Computed values

w-aluminum nitride, magnesium-zirconium pair (Mg<sub>Al</sub>–Zr<sub>Al</sub>), charge -1, spin 1/2, about Cs symmetry, nucleus: Al with 4 N at 1.83 to 1.90 Å, 3.13 Å from the atom with the most spin, mean of 2 alike by HSE06 hybrid DFT -> quadrupole coupling eQVzz/h of ²⁷Al 3.60 MHz, field-gradient asymmetry η 0.55, net spin on the atom (in its Voronoi cell) 0.008 electrons, net s spin on the atom (in its PAW sphere) 0.001 electrons, net p spin on the atom (in its PAW sphere) 0.001 electrons
theta-alumina, oxygen divacancy (V<sub>O</sub>–V<sub>O</sub>), charge +1, spin 1/2, on the O site with 3 Al at a mean 1.83 Å and the O site with 3 Al at a mean 1.79 Å, about C1 symmetry, nucleus: Al with 5 O at 1.83 to 1.96 Å, 3.23 Å from the atom with the most spin by HSE06 hybrid DFT (remark: this charge is never the stable one) -> quadrupole coupling eQVzz/h of ²⁷Al 7.47 MHz, field-gradient asymmetry η 0.47, net spin on the atom (in its Voronoi cell) 0.054 electrons, net s spin on the atom (in its PAW sphere) 0.004 electrons, net p spin on the atom (in its PAW sphere) 0.007 electrons, net d spin on the atom (in its PAW sphere) 0.003 electrons